Compound; Symmetry; Case; Functional; Remark; Result
the reaction Al(acac)(CH3)* → Al(acac)* + CH3* on Mo(321); -; acac: acetylacetonate; r²SCAN+rVV10//rev-vdW-DF2; this method puts whole depositions too far uphill; ΔE of reaction with adsorbates at infinite separation -0.64 eV
anatase TiO2(101) after O-to-Br exchange of 2.6 O atoms/nm² (2 Br per O removed), starting from the clean surface; -; surface area of 1.16 nm² per cell; rev-vdW-DF2//r²SCAN+rVV10; -; vacuum level shift relative to the unmodified surface, referenced to the electrostatic potential deep in the slab 0.69 eV
pristine β-Si3N4(10-10); -; "Cl atom (in Cl2Hf; bonded to Hf) of reacted HfCl4 (split into Cl2Hf (on N and Si) and 2 × Cl (on Si)), coverage 0.76 × 10¹⁴ cm⁻²"; r²SCAN ΔSCF on r²SCAN+rVV10 geometries; "not checked against measurements; other products may be lower"; "chemical shift ΔEb of the chlorine 2p3/2 binding energy relative to chlorine bonded to hafnium in HfCl4 vapour -1.03 eV; Cl 2p3/2 initial-state shift vs. Hf-bound Cl in HfCl4(g) 0.14 eV; Cl 2p3/2 final-state shift (screening part only) vs. Hf-bonded Cl in HfCl4(g) -1.17 eV"
Mo2N; I4_1/amd; ruthenium impurity atoms dissolved, chemical potentials bounded by the elemental phases or spontaneous vacancy formation, competing compounds not considered; PBEsol on r²SCAN geometries; "the same calculation in r2SCAN missed its lab check; the host's order may not be its lowest; the perfect host can distort, which makes this less sure; may not be converged with the cell's size; this route is in doubt"; "equilibrium activation energy Q for diffusion via Mo vacancies in the Mo-rich limit, measured from its lowest-energy site 2.66 eV; equilibrium activation energy for diffusion by the Mo vacancy mechanism, relative to its most stable site (N-rich limit) 2.36 eV"
silicon dangling bond back-bonded to three carbon atoms near the interface of Al2O3 with the (0001) face of 4H-SiC; -; 0.8 Å into the 4H-SiC from interface 1, the Si face, (0001), of 4H-SiC against Al2O3, total charge 0, reaction: Si• + HF → Si-F + H; r2SCAN meta-GGA; "one path at one site in one model; a route with other bond changes is lower; not checked against measurements"; ETS − E(DB⁰) − E(HF, gas) 0.43 eV
bare cubic TaN(100), distorted; -; N atom (bonded to 2 C, and to Ta of the surface) of intact adsorbed pyridine, coverage 0.65 per nm²; PBEsol ΔSCF on r²SCAN+rVV10 geometries; "not checked against measurements; the thin slab distorts; the surface is metastable, as it has a lower form; the slab is probably too thin, so it may be 0.4 eV off"; core-level N 1s binding-energy shift (relative to N bonded to 2 C in gaseous pyridine, after adding the adsorbate-free surface's work function) -2.79 eV
pyridine adsorbed on bare GaAs(110); -; molecularly adsorbed at 0.74 per nm²; r²SCAN+rVV10 in VASP; this method missed its lab check; energy of adsorption, negative when adsorption is favorable -1.39 eV
sublimation Al2(OtBu)6(s) → Al2(OtBu)6(g); -; molecular crystal, space group P-1, 1 formula unit per primitive cell, hypothetical packing copied from the In analogue, an ordered model of a disordered crystal; PBE0-D4//rev-vdW-DF2; the same calculation in rev-vdW-DF2 missed its lab check on differences between like compounds; "static sublimation energy without vibrational contributions 111.1 kJ mol⁻¹; ΔH_sub(298 K) 107.9 kJ mol⁻¹; DFT-D4 dispersion term in the electronic sublimation energy 138.6 kJ mol⁻¹"
Br atom transfer from adsorbed MoOBr to the Si-terminated (112) surface of tetragonal MoSi2, leaving MoO*; -; -; optB88-vdW//rev-vdW-DF2; the same calculation in rev-vdW-DF2 missed its lab check; Ea from the adsorbed reactant 0.60 eV
unsupported 6-cation-layer (001) slab cleaved from ferroelectric o-Hf0.5Zr0.5O2 (Pca21); -; polarization along the c axis, alternating Hf/Zr layers, per 26 Å² surface cell: 3 adsorbed H2O per side, 1 H⁺ moved from the positive to the negative side; HSE06 on r²SCAN+rVV10 geometries; "not checked against measurements; rough, as the bare film leaves this phase"; reaction energy ΔE_rxn for H2O uptake (per cell, bare-film reference, negative if downhill) -5.929 eV
vapor-phase conversion of Rh(CH2CHCH2)3 and AlCl3 into Rh(CH2CHCH2)2Cl and Al(CH2CHCH2)Cl2 by exchange of ligands; -; -; transition-state theory with Eckart tunneling on ωB97M-V//ωB97X-D3(BJ); "not checked against measurements; in ωB97M-V at 300 °C it's limited by the products' separation, so only an upper bound; overstated, as the saddle lies below the reactants"; "log10 of the reaction efficiency k/k_coll at 100 °C in the high-pressure limit -10.7; log10 of the reaction efficiency k/k_coll at 200 °C in the high-pressure limit -8.0; log10 of the reaction efficiency k/k_coll at 300 °C in the high-pressure limit -6.3; log10 of the reaction efficiency k/k_coll at 400 °C in the high-pressure limit -5.1"
HfSiO4; I4_1/amd; missing O atom neighboring a H interstitial (v(O)–H(i)), charge -3, C1 symmetry, local vibrational mode: the 2nd highest of 2; HSE06 at r²SCAN's lattice; -; wave number within the harmonic approximation 1298 1/cm
amorphous indium gallium oxide with an atomic In:Ga ratio of 1:5; -; "O atom (bonded to 3 In; 2.66 Å from the defect) at interstitial H (charge -1; as H on metal; nearest metals Ga at 1.5 Å, Ga at 2.8 Å, Ga at 3.1 Å, Ga at 3.3 Å and In at 3.4 Å)"; HSE06 on r²SCAN geometries; "such values missed their lab check; a learned potential made the glass; usually not the lowest form at this charge"; C_Q(¹⁷O) 6.62 MHz
F/a-HfO2 at 6.7 F atoms nm⁻²; -; "surface Hf atom (bonded to 5 F and O; 1.8 Å below the surface's top heavy atom)"; PBEsol ΔSCF on r²SCAN+rVV10 geometries; "its lab check passed, but had no case like this; one small patch, and a learned potential made the glass; the surface is metastable, as it has a lower form; less sure for a transition metal in a compound"; ΔEB(Hf 4f7/2) relative to the substrate line 1.46 eV
OSG (SiCOH) with two methyl groups per three Si atoms (modeled as Si27C18O45H54); -; reaction Si-CH3 + H2S → Si-SH + CH4 of one molecule with one Si-CH3 bond, for the bond with the lowest-lying transition state identified; r²SCAN+rVV10; "barely checked against measurements; the glass is a bond-switching model; probably about 0.2 eV too low, to judge by coupled cluster on molecules"; reaction barrier measured from the molecule's most stable state beside the bond 2.17 eV
Mo3Si; Pm-3n; H trapped at a vacancy of Mo, H next to 3 Mo and 1 Si; r2SCAN meta-GGA; rough, from a coarse k-mesh; defect relaxation volume -4.2 Å³
gas-phase dissociation iPr-amd → CH3CHNC(CH3)NCH(CH3)2 + CH3; -; parent molecule: the neutral radical of the N,N'-diisopropylacetamidinato ligand; B2GP-PLYP-D3(BJ)//ωB97X-D3(BJ); not checked against measurements; bond dissociation energy D_0 0.87 eV
gas-phase reaction PH2F → PH + HF; -; -; CCSD(T)//PBE0-D3(BJ); not checked against measurements; enthalpy of reaction at 298 K 209.4 kJ mol⁻¹
alpha-Al2O3; R-3c; C on Al's site next to interstitial O, charge +1, C1 symmetry, local vibrational mode: the highest of 4, mainly a stretch of O-C; r2SCAN meta-GGA; its lab check passed, but had no case like this; "wave number within the harmonic approximation 1132 1/cm; vibrational frequency in the harmonic approximation with the defect's C labelled as ¹³C rather than ¹²C 1100 1/cm; harmonic vibrational frequency with ¹⁸O substituted for ¹⁶O at an O site 1.38 Å from the defect C atom 1124 1/cm"
CH3C(O)CHC(CH2)O* → CH3C(CH)O* + CH2CO* reaction on silicon-terminated MnP-type RhSi(011) (axes b < a < c); -; -; harmonic transition-state theory on RPBE//rev-vdW-DF2; -; "log10(k1/s⁻¹), forward step, T = 200 °C 0.1; log10(k1/s⁻¹), forward step, T = 300 °C 2.3; log10(k1/s⁻¹), forward step, T = 400 °C 3.8; log10 of the reverse rate constant in s⁻¹ at 300 °C, per site at unit coverages 4.0"
amorphous In-Ga-Zn oxide (In:Ga:Zn = 10:1:1); -; "O atom (of a hydroxyl; neighbours In at 2.11 Å (which has 6 O), In at 2.13 Å (6 O); H at 0.973 Å; 0.97 Å from the defect) at interstitial H (charge +1; as a hydroxyl; nearest metals In at 2.6 Å, In at 2.6 Å, Ga at 2.7 Å, In at 3.1 Å and Zn at 3.2 Å)"; LAK ΔSCF on r²SCAN geometries; "a learned potential made the glass; without the cell's charged background, about 0.2 eV higher per unit of positive charge"; ΔBE(O 1s) relative to the O mean in the defect-free film 2.31 eV
Pt5AgSi; P4/mmm; -; r²SCAN+SOC; not checked against measurements; "specific Sharvin conductance, (001) plane 0.544 ×10¹⁵ S/m²; specific Sharvin conductance, (100) plane 0.692 ×10¹⁵ S/m²; specific Sharvin conductance, (110) plane 0.684 ×10¹⁵ S/m²; specific Sharvin conductance, (101) plane 0.688 ×10¹⁵ S/m²; specific Sharvin conductance, (111) plane 0.668 ×10¹⁵ S/m²; orientation-averaged ballistic conductance per unit area 0.659 ×10¹⁵ S/m²"
solid Ga(C2H6Se)Cl3 (C2H6Se has SMILES C[Se]C); -; molecular crystal, space group Pbcm, 4 formula units per primitive cell; r²SCAN-D4//rev-vdW-DF2; the same calculation in rev-vdW-DF2 missed its lab check on differences between like compounds; "static sublimation energy without vibrational contributions 98.5 kJ mol⁻¹; ΔH_sub(298 K) 93.0 kJ mol⁻¹; DFT-D4 dispersion term in the electronic sublimation energy 43.7 kJ mol⁻¹"
the gas-phase reaction Mo(NMe2)4 + H2O → Mo(NMe2)3(OH) + HNMe2; -; -; PBE0-D3(BJ); not checked against measurements; "enthalpy of reaction at 298 K -0.6 kJ mol⁻¹; ΔS of reaction at T = 298 K and p = 1 bar 41 J/(mol K)"